According to GFN1-xTB (tight binding), N substituting for C in Si5C [I-4m2] (1 in 5) has a DOS near E_F (about ±0.4 eV) of 0.118 states/eV per atom.